compound; system; method; mean nearest-neighbour distance [angstrom]; shortest Mo–neighbor distance in the first coordination shell [angstrom]; maximum first-shell bond length around molybdenum [angstrom]
B19 MoIr; +2% uniaxial strain along [010], other dimensions held; r2SCAN meta-GGA; 2.729; 2.729; 2.817